Calculated properties

Within DFT (PBEsol), ordered Ga₀.₅Al₀.₅N in P3m1 (remark: without LO-TO splitting) is found to have a highest zone-center phonon of 700 cm⁻¹.
Within SevenNet-l3i5 (machine-learned potential), Hf2TiCN2 in P3m1 (+0.5% biaxial strain in the (11-20) plane) is found to have a volume of 11.4 Å³ per atom.